First-principles data

At the r2SCAN+rVV10 level, AuI2O2Rb7 (space group Imm2) shows an electrons per atom (filled shells, I 5p) of 5.7 and a band centre from the valence band top (filled shells, I 5p) of -2.99 eV.